First-principles data

| compound | space group | theory | electron band mass [m₀] |
|---|---|---|---|
| SnSiGe₂O₈ | P-1, no. 2 | LDA | 0.25 |
| MgCaC₂N₄ | C2/m, no. 12 | PBEsol | 0.66 |